compound	space group	case	functional	result
RbLaPuCl6 (rubidium lanthanum plutonium chloride)	#163	-	r²SCAN+rVV10	net magnetic moment 0.67 μB/atom
SrAgP (strontium silver phosphide)	#187	-	r2SCAN	mean Bader basin volume (Sr) 19.1 Å³; mean Bader basin volume (Ag) 23.7 Å³; mean Bader basin volume (P) 28.0 Å³
Nb2RuTe4 (niobium ruthenium telluride)	#12	-	r2SCAN	shear modulus 48.7 GPa; Young's modulus 124 GPa; Poisson ratio 0.27; density 8.18 g/cm³; hydrostatic bulk modulus 87.8 GPa; universal anisotropy index 0.77
V8Ga intermetallic	#69	-	r2SCAN	log moment slope with log volume 4.42; hydrostatic bulk modulus 154 GPa
GeH4K4N2O3	#14	-	r2SCAN	theoretical band gap 3.15 eV
C16H24Cl2N2O4	P-1	-	r²SCAN+rVV10	bulk over shear modulus 1.87; longitudinal sound speed 4.44 km/s; transverse sound speed 2.48 km/s; mean sound speed 2.76 km/s; Debye temperature 405 K; minimum lattice thermal conductivity 1.3 W/(m K)
Ti6N	P-31m	-	r2SCAN	permittivity at 633 nm (ε1) 3.6; permittivity at 633 nm (ε2) 25
Sc3InAl2 intermetallic	#123	-	r2SCAN	colour CIELAB (L*) 75; colour CIELAB (a*) 2; colour CIELAB (b*) 0.00; colour CIELAB (C*) 2
Ag4SnBr6 (silver tin bromide)	#8	119Sn Mössbauer resonance	r²SCAN+rVV10	isomer shift against CaSnO3 or SnO2 (Sn) 4.03 mm/s; quadrupole splitting (Sn) -0.45 mm/s; field gradient Vzz (Sn) 5.39 ×10²¹ V/m²; field gradient's asymmetry (Sn) 0.25
KCoHfSe3 (potassium cobalt hafnium selenide)	#11	-	r2SCAN	theoretical band gap 0.67 eV
Sr2Ir2Zn intermetallic	#71	-	r2SCAN	reflectance (450 nm) 43 %; reflectance (550 nm) 48 %; reflectance (633 nm) 51 %; reflectance (650 nm) 51 %
NbRhPdAu	I-4m2	-	r2SCAN	wavelength (dip in reflectance) 530 nm; reflectance (dip in reflectance) 53 %
Zr4NbTe4	I4/m	-	r2SCAN	formation energy -0.93 eV/atom
MgCoIn2 intermetallic	#63	-	r2SCAN	nearest neighbours (Co–In) 2.64 Å; nearest neighbours (Mg–Co) 2.74 Å
Bi6ScNb3O18 (bismuth scandium niobium oxide)	#1	-	r2SCAN	theoretical least direct gap 3.11 eV; theoretical band gap with spin-orbit coupling 2.92 eV
PSe3Y4	#139	-	r2SCAN	shear modulus 47.4 GPa; Young's modulus 120 GPa; Poisson ratio 0.26; density 5.47 g/cm³; hydrostatic bulk modulus 83.9 GPa; universal anisotropy index 1.4
As2Ni8Si	#12	-	r2SCAN	electrons per atom (filled shells, Ni 3d) 8.9; band centre from the Fermi level (filled shells, Ni 3d) -1.96 eV; electrons per atom (filled shells, Si 3p) 3.2; band centre from the Fermi level (filled shells, Si 3p) -4.78 eV; electrons per atom (filled shells, As 4s) 1.6; band centre from the Fermi level (filled shells, As 4s) -12.85 eV
AsBaBiO6	#149	-	r2SCAN	theoretical least direct gap 2.30 eV; theoretical band gap with spin-orbit coupling 2.24 eV
CuCd2InS4 (copper cadmium indium sulfide)	#121	-	r2SCAN	gap slope with pressure 49.1 meV/GPa; theoretical gap slope with log volume -3.25 eV; theoretical least direct gap slope with log volume -3.25 eV; hydrostatic bulk modulus 66.2 GPa
elpasolite Cl6Cs2MoNa	-	-	r²SCAN+U+rVV10	electron density of states mass 1.1 m_e; effective density of conduction states at 300 K 3e+19 per cm³; distance to the next conduction band of its spin 0.23 eV; hole mass 2.8 m_e; hole density of states mass 3.7 m_e; effective density of valence states at 300 K 1.8e+20 per cm³
K2Co2PdSe4 (potassium cobalt palladium selenide)	#69	-	r2SCAN	field gradient Vzz (K) -1.10 ×10²¹ V/m²; field gradient's asymmetry (K) 0.66; quadrupole coupling size (K) 1.61 MHz; highest NQR line (K) 0.862 MHz; field gradient Vzz (Co) 10.3 ×10²¹ V/m²; field gradient's asymmetry (Co) 0.61
EuRh6Si4 (europium rhodium silicide)	#187	-	r2SCAN	mean interband ε2 from 800 to 2500 nm 33
ScTiS3 (scandium titanium sulfide)	#12	-	r2SCAN	net magnetic moment 0.00 μB/atom
Ba2CaF8	C2/m	-	HSE06	theoretical gap of one spin 9.23 eV